When Ru at the Rh position (Ru_{Rh}) in L21 Rh2CuSn (1 in 16) is calculated with SG4 (remark: doubtful: it includes the strain energy of another functional's geometry), the substitution energy is 1.02 eV.
When MgPd2Ga in Fm-3m, #225 is calculated with DFT (r2SCAN), the volume is 14.9 Å³ per atom.
When vanadium at the W position in BaW2O6 in C2/m, #12 (1 in 8) is calculated with DFT (r2SCAN) (remark: doubtful), the substitution energy is -0.59 eV.
When Al5AsSb4 in Imm2, #44 is calculated with DFT-PBEsol, the formation energy is -0.17 eV per atom.
We ran r2SCAN+rVV10 on a sheet of Ge6SnTe8 in R-3 (2 layers) and found that its electron affinity is 4.97 eV.
When YRhAl5 in P4/mmm, #123 is calculated with DFT (LDA), the density of states within about 0.4 eV of the Fermi level is 0.276 states/eV per atom, the shear modulus (Hill average) is 69.31 GPa, the Young's modulus (Hill average) is 170.6 GPa, the elastic constant C11 is 201.8 GPa, the elastic constant C12 is 50.48 GPa and the elastic constant C13 is 58.88 GPa.
When Th2Al2C3 in Pnnm is calculated with DFT (r2SCAN), the density of states within about 0.4 eV of the Fermi level is 0.132 states/eV per atom.
When Mg2Cd4SeTe5 in Pmm2, #25 is calculated with hybrid DFT (HSE06), the calculated widest gap near the Fermi level is 1.920 eV and the calculated gap between filled and empty levels is 1.920 eV.
When a neutral Cu-on-Pd antisite (Cu_{Pd}) in Sc4PdCu2Ga in R-3m, #166 (32-atom cell, from the pure elements) is calculated with hybrid DFT (HSE06) (remark: doubtful: it includes the strain energy of another functional's geometry), the formation energy is 1.62 eV.
We ran hybrid DFT (HSE06) on Ga2In2P3As in Cmm2, #35 and found that its shear modulus (Hill average) is 42.55 GPa, its Poisson's ratio (Hill average) is 0.273, its Vickers hardness (empirical estimate) is 6.425 GPa, its longitudinal speed of sound in a polycrystal is 5.354 km/s, its transverse speed of sound in a polycrystal is 2.993 km/s and its elastic Debye temperature is 346.5 K.
When a (11-20)-oriented slab of Cs3Rb3Bi2 (about 10 Å thick) is calculated with DFT-PBEsol, the density of states within about 0.2 eV of the Fermi level is 0.847 states/eV per atom.
We ran DFT (r2SCAN) on a neutral Co-site vacancy (V_{Co}) in CuCoNiO4 in Imma, #74 (28-atom cell) (remark: doubtful) and found that its net spin moment of the cell is 3 μB.